Calculated properties

Compound & Symmetry & Functional & Result \\
\hline
Ag7F2S2Se & Imm2 & r2SCAN & average Bader charge of Ag 0.46 e; average Bader charge of Se -0.47 e; average Bader charge of S -0.63 e; average Bader charge of F -0.76 e \\
CaO8SrTc2 & I-4 & r2SCAN & average Bader charge of Sr 1.68 e; average Bader charge of Ca 1.67 e; average Bader charge of Tc 2.43 e; average Bader charge of O -1.03 e \\
F5H4K & I4_1/a & r2SCAN & average Bader charge of K 0.92 e; average Bader charge of H 0.75 e; average Bader charge of F -0.78 e \\
CoGaLa5 & C2/c & r2SCAN & average Bader charge of La 0.66 e; average Bader charge of Co -1.63 e; average Bader charge of Ga -1.67 e \\
HfMoNb & Imma & r2SCAN & average Bader charge of Hf 1.23 e; average Bader charge of Nb -0.14 e; average Bader charge of Mo -1.09 e \\
NpCr2Si2C & P4/mmm & r2SCAN & average Bader charge of Np 1.47 e; average Bader charge of Cr 0.80 e; average Bader charge of Si -0.79 e; average Bader charge of C -1.48 e \\
Li3Sc2VO6 & P-1 & r2SCAN+U & average Bader charge of Li 0.90 e; average Bader charge of Sc 2.03 e; average Bader charge of V 1.88 e; average Bader charge of O -1.44 e \\
HfOsSi & P-62m & r2SCAN & average Bader charge of Hf 1.73 e; average Bader charge of Os -1.32 e; average Bader charge of Si -0.40 e \\